DFT results

Na6Cs3SbAs2O12 (I222, orthorhombic) by r2SCANh => calculated direct gap Eg,dir 4.356 eV
cubic Al3Pu by DFT (LDA) => bulk modulus B 91 GPa
HgSnBi2 (Fm-3m) by DFT (LDA) => DOS near EF (about ±0.4 eV) 0.557 states/eV per atom
Mg4CaSrO6 (C2/m, monoclinic), (001) biaxial strain, ε = +1.5% by DFT (r2SCAN) => volume 12.1 Å^3/atom
Ti2ZrCaO7 (C2, monoclinic) by revTPSS => conduction-band effective mass 2.85 m_0
InB2 (P6/mmm, hexagonal) by WC => bulk modulus B 118 GPa
2H-MoTe2 (P63/mmc), +0.75% biaxial strain in the (11-20) plane by r2SCAN+rVV10 => εzz (z normal to the (11-20) plane) -0.243 %
Pd2HfO6 (P-31m, trigonal) by mBEEF => directionally averaged hole effective mass (harmonic mean) 1.473 m_0
Cu2W2NbTa3 (Pmm2, orthorhombic) by DFT (r2SCAN) => crystal density 14.72 g/cc, mean nearest-neighbor separation 2.738 Å, lattice parameter a 3.250 Å, cell length b 6.516 Å, c 6.020 Å, average Cu-site bond length (8 nearest neighbors) 2.740 Å
Ag3NO3Se (R3c, rhombohedral), [1-100] axis strained uniaxially by +1.5% by DFT-PBEsol => calculated direct gap Eg,dir 0.654 eV
SnAg4Sc5 (P4/mmm, tetragonal) by PET-OMat-S (machine-learned potential) => volume 20.8 Å^3/atom
Ti5Co4Al (P4/mmm) by AM05 => largest atomic spin magnetic moment 0.488 μ_B
Co5Ag3 (P3m1), no spin by HLE17 => DOS near EF (about ±0.2 eV) 2.232 states/eV per atom
BiCuO2 (P6_3/mmc, hexagonal) by DFT (LDA) (remark: doubtful: the gap is so narrow that the bands may be inverted) => directionally averaged hole effective mass (harmonic mean) 1.470 m_0
zinc tungsten oxide (C2, monoclinic) by hybrid DFT (HSE06) => ΔEf -1.81 eV/atom [measured: ZnWO4 (P2/c): formation enthalpy -1235 kJ/mol (298 K)]
MoZrS2Te2 (P-6m2, hexagonal) by DFT (LDA) => DOS near EF (about ±0.2 eV) 0.606 states/eV per atom